[r²SCAN] monoclinic ZrO2 (space group P21/c), Sr on Zr's site next to Ta on Zr's site, in its lowest form at each charge (remark: the supercell may bias an open shell's anisotropy; not checked against measurements): lowest principal value of the elastic dipole (positive if it expands the crystal) (charge -2, Fermi level at the valence band top) = 6.9 eV, middle principal value of the elastic dipole (positive if it expands the crystal) (charge -2, Fermi level at the valence band top) = 12.2 eV, highest principal value of the elastic dipole (positive if it expands the crystal) (charge -2, Fermi level at the valence band top) = 20.3 eV
[r2SCAN+rVV10] isolated Ta(ads) at step B (triangular microfacet) of Ir(111) (remark: this method missed its lab check on barriers): Ehrlich-Schwoebel barrier by a hop (descent saddle less terrace saddle) = 0.605 eV, Ehrlich-Schwoebel barrier by exchange (descent saddle less terrace saddle) = -0.027 eV
[HSE06 on r2SCAN+rVV10 geometries] bilayer of H-WSTe (Te-W-S from the bottom) on H-WSTe (S-W-Te from the bottom) in AbA BcB stacking, sites lettered from the bottom, anions in capitals (remark: not checked against measurements): calculated band gap = 1.55 eV
[LAK on r2SCAN geometries] amorphous phase of In-Ga-Zn-O with 1:1:4 cation stoichiometry, O atom (bonded to 1 In, 1 Ga and 1 Zn; 2.92 Å from the defect) at an O vacancy (charge +2; the missing O was bonded to 1 Ga and 3 Zn; nearest metals Ga at 1.8 Å, Zn at 2.0 Å, Zn at 2.3 Å, Zn at 2.5 Å and Ga at 2.9 Å) (remark: such values missed their lab check; a learned potential made the glass): quadrupole coupling C_Q of ¹⁷O = 4.73 MHz
[harmonic transition-state theory on r2SCAN+rVV10//rev-vdW-DF2] reaction cyclo[CH2CHCHCHCHCH]* → C6H6* + H* on Mo/Si-terminated tetragonal MoSi2(110) (remark: the same calculation in rev-vdW-DF2 missed its lab check on barriers): log10 of the forward rate constant in s⁻¹ (200 °C) = 5.5, log10 of the forward rate constant in s⁻¹ (300 °C) = 7.2, log10 of the forward rate constant in s⁻¹ (400 °C) = 8.4, log10 of the backward rate constant in s⁻¹ (300 °C, per site at unit coverages) = 5.1
[r²SCAN] α-quartz silica (space group P3_221), S_O-Zr_Si, in its lowest form at each charge (remark: not checked against measurements): transition level above valence band (+1/0) = 1.44 eV, pressure coefficient of the transition level's height above the valence band (+1/0) = 90 meV/GPa, pressure coefficient of the transition level's depth below the conduction band (+1/0) = 3 meV/GPa
[r2SCAN + one-dimensional multiphonon theory with HSE06 coupling] wurtzite GaN (space group P63mc), Be on Ga's site next to Ca on Ga's site, net spin 1 μB at charge -1 and 0 μB at charge -2 (remark: the pair isn't bound at some charges; depends on where the coupling is taken; such values missed their lab check badly, and real capture can be far faster): direct multiphonon capture cross-section at 300 K (electron capture at charge -1) = 2.8e-20 cm²
[rev-vdW-DF2] adsorbed Al(CH3)I2 on the Al-terminated ZrAl3(110) slab in the D0₂₃ structure (remark: some starts fell apart, so it may be short-lived): zero-point energy change on adsorption = 0.01 eV, net Bader charge on the adsorbate = -0.98 e, work function change on adsorption (one adsorbate per 1.47 nm²) = 0.29 eV, highest harmonic wavenumber of the adsorbate = 2993 cm-1
[HSE06 ΔSCF on r2SCAN+rVV10 geometries] bare, unpassivated (1-102) surface of the α polymorph of Al2O3, surface Al atom (bonded to 5 O, and to Cl of the adsorbate; 0.3 Å below the adsorbate-free surface's top heavy atom) beside intact adsorbed HfCl4, coverage 0.82 per nm² (remark: its lab check passed, but had no case like this): core-level Al 2p3/2 binding-energy shift (relative to the substrate's own line) = 0.48 eV
[RPBE] W/V(110) (single adatom) (remark: the same calculation in r2SCAN+rVV10 missed its lab check on barriers; the slab's magnetism may be an artefact): hopping diffusion barrier in the easiest direction = 0.329 eV
[PBEsol on rescaled r2SCAN geometries] copper (Cu) (space group Fm-3m), Co_Cu–P_Cu defect pair, 108-site supercell, 4.38 Å apart, on lattice sites 4.37 Å apart, sharing 2 host neighbours (remark: the same calculation in r2SCAN missed its lab check on indium's pairs in Cu and Ag): binding energy (positive if they attract) = 0.042 eV
[rev-vdW-DF2//r2SCAN+rVV10] LaF3(0001), ligand transfer F* + B(OCH3)3 → OCH3* + BF(OCH3)2, which hands OCH3 to a top La atom (originally bonded to 9 F), 1.33 nm² cell (remark: r2SCAN+rVV10 missed its lab check on barriers; a higher saddle may lie on the way; a lower path may exist; other bonds change too; the saddle covers only a later part of the step): overall barrier (largest rise from any state to a later one, desorption included) = 1.35 eV
[r²SCAN] an O vacancy near the interface of Al2O3 on In-terminated InP(001), 1.1 Å into the amorphous Al2O3 from interface 1, the upper cation-terminated (001) face of InP against Al2O3, total charge +1, reaction: H in the O vacancy → the vacancy + H on a nearby anion (remark: one path at one site in one model; the end is hardly a minimum; the products have a lower arrangement; the end differs between HSE06 and r2SCAN; only H's modes are counted, with one too many at the saddle; not checked against measurements): zero-point correction to the forward barrier (with hydrogen) = 0.126 eV, zero-point correction to the forward barrier (with deuterium) = 0.089 eV, zero-point correction to the reverse barrier (with hydrogen) = -0.001 eV, zero-point correction to the reverse barrier (with deuterium) = -0.001 eV, zero-point correction to the reaction energy (with hydrogen) = 0.127 eV, zero-point correction to the reaction energy (with deuterium) = 0.090 eV
[rev-vdW-DF2//r2SCAN+rVV10] CoCp(CO)2 adsorbed on Si(111), with one Cl on each top Si atom, coverage 0.87 per nm², intact (remark: not checked against measurements): adsorption energy (negative if bound) = -0.38 eV
[r2SCAN on r2SCAN+rVV10 geometries] clean (101)-oriented anatase-type TiO2 surface, C atom (bonded to H and 2 C, and to Ti of the surface; one of 2 alike) of intact adsorbed MgCp2, coverage 0.86 per nm² (remark: partly dissociated, with a bond stretched by over 18%): Bader charge of C (ground state) = -0.22 e, Bader charge of C (with the core hole, counting its charge) = -1.27 e, adsorbate's gain of Bader electrons with the core hole (which overstates the charge transfer) = 0.25
[r²SCAN] amorphous In-Ga oxide (In:Ga = 1:5), O atom (bonded to 1 In and 3 Ga; 3.78 Å from the defect) at interstitial H (charge +1; as a hydroxyl; nearest metals Ga at 2.4 Å, Ga at 2.5 Å, Ga at 2.7 Å, Ga at 2.7 Å and In at 3.5 Å) (remark: such values missed their lab check; a learned potential made the glass; includes a lasting rearrangement of the glass): quadrupole coupling C_Q of ¹⁷O = 2.61 MHz, field-gradient asymmetry η = 0.56
[PBEsol on HSE06 geometries] hafnon (hafnium silicate), Al_Si-Ti_Hf, charge +1, spin 1, about C1 symmetry, nucleus: Ti with 8 O at 1.94 to 2.35 Å, part of the defect, 4.49 Å from the atom with the most spin (remark: not checked against measurements; the sign means little, as η is near 1): quadrupole coupling eQVzz/h of ⁴⁷Ti = -39.6 MHz
[HISS] interstitial O near the interface of SiO2 on the polar faces of 4H-SiC (model 3), 2.8 Å into the amorphous SiO2 from interface 1, the Si face, (0001), of 4H-SiC against SiO2, bonded to 2 Si at charge 0, bonded to 2 Si at charge -2 (remark: one site in one model; the same calculation in HSE06 missed its lab check): transition level above valence band of 4H-SiC (-1/-2) = 2.50 eV
[HISS] H interstitial near the interfaces of a HfO2/SiO2/Si(110) gate stack, 0.6 Å into the Si from interface 1, the upper (110) face of Si against SiO2, bonded to 1 Si at charge +1, bonded to 1 Si at charge -1 (remark: one site in one model; shallow levels aren't counted; its depth differs with its charge): stable charge with the Fermi level at the VBM of Si = 1 e, stable charge with the Fermi level at the CBM of Si = -1 e
[a mean-field microkinetic model on rev-vdW-DF2 (worse than guessing on published processes)] thermal ALD of Ru on Ru(10-11) from Ru(cymene)(chd), then N2H4, doses: 10 Pa for 2 s then 100 Pa for 10 s, with 5 s purges, chd: 1,3-cyclohexadiene, cymene: p-cymene (remark: this model missed its lab check; the model has no sink for the precursor's carbon, so any that stays limits growth; self-limited growth, with solid C favoured): net Ru growth per cycle (300 °C) = 0.18 atoms/nm²
[ωB97M-V/C-PCM//B3LYP-D4] OH⁻/N(CH3)4⁺-driven aqueous cleavage of the Si-N bond in the SiO_xN_y model cluster Si(OSiH3)3-NHSiH3, 3 further explicit waters, etchant at 1 mol/L, its parts already together, associative path (remark: this method missed its lab check): Gibbs energy of the reactant complex relative to the separated reactants (25 °C) = 24.3 kJ/mol, Gibbs energy of the first transition state relative to the separated reactants (Si-O forms, 25 °C) = 33.1 kJ/mol, Gibbs energy of the intermediate relative to the separated reactants (adduct, 25 °C) = -13.8 kJ/mol, Gibbs energy of the second transition state relative to the separated reactants (Si-N breaks and 2 H transfers, 25 °C) = 37.5 kJ/mol, Gibbs energy of the product complex relative to the separated reactants (25 °C) = -44.5 kJ/mol
[r²SCAN] zirconium disilicide (ZrSi2) (space group Cmcm), point defect C_i, most stable site, C next to 3 Si and 2 Zr: vibrational energy ħω of C in the fixed host (lowest of three modes) = 72 meV, vibrational energy ħω of C in the fixed host (middle of three modes) = 80 meV, vibrational energy ħω of C in the fixed host (highest of three modes) = 90 meV
[optB88-vdW//rev-vdW-DF2] Co(CO)4 adsorbed on the Al/Co-terminated (110) surface of CoAl precovered with Al at 14.3 nm⁻², 0.91 nm² cell (remark: the same calculation in rev-vdW-DF2 missed its lab check on clean surfaces): adsorption energy (negative if bound) = -2.56 eV
[r²SCAN] tetragonal (P42/nmc) ZrO2 with Al on 12.5% of the cation sites and compensating vacancies on 3.12% of the O sites, clamped to the polar phase's (111) plane at 0% biaxial strain, in its own lowest orientation, one quasi-random Zr28Al4O62 cell (remark: the same calculation in r2SCAN+rVV10 missed its lab check; the polar phase is strongly distorted; the tetragonal cell is distorted, and is tetragonal only on average): energy relative to the polar Pca21 film = -28.0 meV per formula unit